First-principles data

formula, symmetry, method, result
Ca2LaPt, Cmcm, r2SCAN, resistivity times mean free path along worst axis 36.6 ×10⁻¹⁶ Ω m²; spin polarisation of current -2 %
ordered Sr0.5Ca0.5PdAl2, Amm2, r2SCAN, resistivity times mean free path along worst axis 20.4 ×10⁻¹⁶ Ω m²
Fe4Ni15Cu, P4/mmm, r2SCAN, resistivity times mean free path along worst axis 11.5 ×10⁻¹⁶ Ω m²; spin polarisation of current 74 %
BaPt2In5, Immm, r2SCAN, resistivity times mean free path along worst axis 29.6 ×10⁻¹⁶ Ω m²
Ca3Al2Si2, Immm, r2SCAN, resistivity times mean free path along worst axis 285 ×10⁻¹⁶ Ω m²
TaNbMo3, C2/m, r2SCAN, resistivity times mean free path along worst axis 10.4 ×10⁻¹⁶ Ω m²
Ba2Au6AlSi, Immm, r2SCAN, resistivity times mean free path along worst axis 21.8 ×10⁻¹⁶ Ω m²
Hf2CTe, R3m, r2SCAN, resistivity times mean free path along worst axis 45.5 ×10⁻¹⁶ Ω m²
Ti3Cu2Ga4, C2/m, r2SCAN, resistivity times mean free path along worst axis 31.1 ×10⁻¹⁶ Ω m²
Ta2V3Co, R-3m, r2SCAN, resistivity times mean free path along worst axis 13.4 ×10⁻¹⁶ Ω m²; spin polarisation of current -3 %
NbFe2Pt8, C2/m, r2SCAN, resistivity times mean free path along worst axis 22.3 ×10⁻¹⁶ Ω m²; spin polarisation of current 13 %
La4Ir4Ge3, C2/c, r2SCAN, resistivity times mean free path along worst axis 53.2 ×10⁻¹⁶ Ω m²
Eu3Pt7B2, R-3m, r2SCAN, resistivity times mean free path along worst axis 45.4 ×10⁻¹⁶ Ω m²; spin polarisation of current -56 %
Sc8Cu2Al, C2/m, r2SCAN, resistivity times mean free path along worst axis 58.8 ×10⁻¹⁶ Ω m²
Ce6Ru2Hg, C2/m, r2SCAN, resistivity times mean free path along worst axis 36.5 ×10⁻¹⁶ Ω m²
ordered CaMg0.5Zn1.5Au2, P-4m2, r2SCAN, resistivity times mean free path along worst axis 18.6 ×10⁻¹⁶ Ω m²
W3Pt11, Amm2, r2SCAN, resistivity times mean free path along worst axis 23.7 ×10⁻¹⁶ Ω m²
Ca3Si5, Fdd2, r2SCAN, resistivity times mean free path along worst axis 135 ×10⁻¹⁶ Ω m²
DyPtAs, P6_3/mmc, r2SCAN, resistivity times mean free path along worst axis 45.7 ×10⁻¹⁶ Ω m²
LaAu8Al2, P-1, r2SCAN, resistivity times mean free path along worst axis 21.4 ×10⁻¹⁶ Ω m²
Sr2ZnGeN, P2_1/m, r2SCAN, resistivity times mean free path along worst axis 180 ×10⁻¹⁶ Ω m²; spin polarisation of current -4 %
Y5Co2Ag, I4/mcm, r2SCAN, resistivity times mean free path along worst axis 39.5 ×10⁻¹⁶ Ω m²; spin polarisation of current 8 %
α-ThSi2-type LaGe2, I41/amd, r2SCAN, resistivity times mean free path along worst axis 20.7 ×10⁻¹⁶ Ω m²
Hf2NiZn3, Pmm2, r2SCAN, resistivity times mean free path along worst axis 21.9 ×10⁻¹⁶ Ω m²